Calculated properties

a trilayer with WSe2 outer layers and a MoSe2 middle layer, arranged AbA CaC AcA starting from the lowest layer (sites labeled bottom to top, uppercase for anions and lowercase for cations, strained to the same lattice parameter) was studied in HSE06 on r2SCAN+rVV10 geometries (remark: not checked against measurements), where its wavefunction weight on layer 2 from the bottom at the conduction band edge Ec equals 100 % and its wavefunction weight on layer 3 from the bottom at the conduction band edge Ec equals 0.00 %. Within rev-vdW-DF2 with spin-orbit coupling, a stack of MoS2, WS2 and WS2 (bottom to top) in AbA CaC BcB stacking (sites labeled bottom to top, uppercase for anions and lowercase for cations, strained to the same lattice parameter) (remark: not checked against measurements) is found to have a wavefunction weight on layer 2 from the bottom at the conduction band edge Ec of 40 % and a wavefunction weight on layer 3 from the bottom at the conduction band edge Ec of 29 %.